According to DFT (PBE), monoclinic LiEu₂IrO₆ [P2₁/c, monoclinic] has a formation energy of -2.07 eV atom⁻¹.